DFT results

SevenNet-l3i5 (machine-learned potential) run on ZnSiAsSb (R3m, rhombohedral), V_As^× center, 28-atom cell, from the pure elements finished: defect formation enthalpy ΔHf = 1.87 eV
DFT (PBEsol) run on Al6N5P (P3m1, trigonal), P_N^× center (site 1 of 5), 36-atom cell, from the pure elements finished: defect formation enthalpy ΔHf = 2.99 eV
DFT (PBEsol) run on K4ZnP2 (R-3m, rhombohedral), V_P^× center, under +1% of biaxial strain in the (0001) plane, 28-atom cell, from the pure elements finished: defect formation enthalpy ΔHf = 2.48 eV
DFT (r2SCAN) run on In3GaO6 (R3), neutral Ga-on-In antisite (site 1 of 3), 40-atom cell, from the pure elements (remark: doubtful: it includes the strain energy of another functional's geometry) finished: defect formation enthalpy ΔHf = -0.11 eV